Calculations on a 3-layer stack of BN in Ab Ca Ac stacking (sites lettered from the bottom, anions in capitals) with LDA (remark: not checked against measurements) yield an interlayer spacing between layers 1 and 2 from the bottom (nearest atomic planes) of 3.224 Å and an interlayer spacing between layers 2 and 3 from the bottom (nearest atomic planes) of 3.248 Å.

Calculations on few-layer MoS2 (5 layers, AbA CaC AcA CbC BcB stacking order) (stacking written from the bottom layer up, anion sites capitalized) with optB86b-vdW (remark: not checked against measurements) yield an interlayer spacing between layers 1 and 2 from the bottom (nearest atomic planes) of 3.039 Å, an interlayer spacing between layers 2 and 3 from the bottom (nearest atomic planes) of 3.060 Å, an interlayer spacing between layers 3 and 4 from the bottom (nearest atomic planes) of 3.038 Å and an interlayer spacing between layers 4 and 5 from the bottom (nearest atomic planes) of 3.059 Å.

With LDA, we obtain for a MoSe2 multilayer with 3 layers ordered AbA, CaC, AbA from bottom to top (stacking written from the bottom layer up, anion sites capitalized) (remark: not checked against measurements) an interlayer spacing between layers 1 and 2 from the bottom (nearest atomic planes) of 3.043 Å and an interlayer spacing between layers 2 and 3 from the bottom (nearest atomic planes) of 3.043 Å.

Calculations on a 5-monolayer-thick WS2 film stacked AbA/BcB/AbA/BcB/AbA (stacking written from the bottom layer up, anion sites capitalized) with r2SCAN+rVV10 yield an interlayer spacing between layers 1 and 2 from the bottom (nearest atomic planes) of 3.130 Å, an interlayer spacing between layers 2 and 3 from the bottom (nearest atomic planes) of 3.121 Å, an interlayer spacing between layers 3 and 4 from the bottom (nearest atomic planes) of 3.121 Å and an interlayer spacing between layers 4 and 5 from the bottom (nearest atomic planes) of 3.130 Å.

Calculations on a 4-layer stack of WSe2 in AbA CaC AbA BcB stacking (sites lettered from the bottom, anions in capitals) with optB86b-vdW (remark: not checked against measurements) yield an interlayer spacing between layers 1 and 2 from the bottom (nearest atomic planes) of 3.200 Å, an interlayer spacing between layers 2 and 3 from the bottom (nearest atomic planes) of 3.199 Å and an interlayer spacing between layers 3 and 4 from the bottom (nearest atomic planes) of 3.199 Å.